## Ti2Cl3Br3 (space group Cm), sheet, 1 layer
PBE+D3(BJ) results
remark: doubtful
ionization energy: 5.1 eV